gas-phase ligand-exchange reaction Ti(CH3)Cl3 + AlH(CH3)2 → TiH(CH3)Cl2 + Al(CH3)2Cl by collision-limit rate theory on ωB97M-V//ωB97X-D3(BJ) (remark: not checked against measurements; no saddle was found, and the real rate may be far lower) → upper bound on log10(reaction probability per collision) at 100 °C (high-pressure limit) -0.7, upper bound on log10(reaction probability per collision) at 200 °C (high-pressure limit) -0.5, upper bound on log10(reaction probability per collision) at 300 °C (high-pressure limit) -0.4, upper bound on log10(reaction probability per collision) at 400 °C (high-pressure limit) -0.3
gas-phase reaction TiH2F2 + H2 → TiH3F + HF by collision-limit rate theory on ωB97M-V//ωB97X-D3(BJ) (remark: this method missed its lab check on rates; no saddle was found, and the real rate may be far lower) → upper bound on log10(reaction probability per collision) at 100 °C (high-pressure limit) -30.2, upper bound on log10(reaction probability per collision) at 200 °C (high-pressure limit) -23.7, upper bound on log10(reaction probability per collision) at 300 °C (high-pressure limit) -19.5, upper bound on log10(reaction probability per collision) at 400 °C (high-pressure limit) -16.6
gas-phase ligand-exchange reaction ScH2Cl + BH3 → ScH3 + BH2Cl by collision-limit rate theory on ωB97M-V//ωB97X-D3(BJ) (remark: not checked against measurements; no saddle was found, and the real rate may be far lower; the pair may be trapped as a complex) → upper bound on log10(reaction probability per collision) at 100 °C (high-pressure limit) -18.3, upper bound on log10(reaction probability per collision) at 200 °C (high-pressure limit) -14.4, upper bound on log10(reaction probability per collision) at 300 °C (high-pressure limit) -12.0, upper bound on log10(reaction probability per collision) at 400 °C (high-pressure limit) -10.2
the gas-phase ligand exchange HfH2Cl2 + BH3 → HfH3Cl + BH2Cl by collision-limit rate theory on ωB97M-V//ωB97X-D3(BJ) (remark: not checked against measurements; no saddle was found, and the real rate may be far lower; the pair may be trapped as a complex) → upper bound on log10(reaction probability per collision) at 100 °C (high-pressure limit) -16.2, upper bound on log10(reaction probability per collision) at 200 °C (high-pressure limit) -12.7, upper bound on log10(reaction probability per collision) at 300 °C (high-pressure limit) -10.4, upper bound on log10(reaction probability per collision) at 400 °C (high-pressure limit) -8.8
gas-phase protolysis Cu(hfac)(vtms) + H2O2 → Cu(vtms)(OOH) + Hhfac, Hhfac: hexafluoroacetylacetone (enol), hfac: hexafluoroacetylacetonate, vtms: vinyltrimethylsilane, SiC5H12 by collision-limit rate theory on ωB97M-V//ωB97X-D3(BJ) (remark: this method missed its lab check on rates; no saddle was found, and the real rate may be far lower) → upper bound on log10(reaction probability per collision) at 100 °C (high-pressure limit) -15.5, upper bound on log10(reaction probability per collision) at 200 °C (high-pressure limit) -11.9, upper bound on log10(reaction probability per collision) at 300 °C (high-pressure limit) -9.5, upper bound on log10(reaction probability per collision) at 400 °C (high-pressure limit) -7.8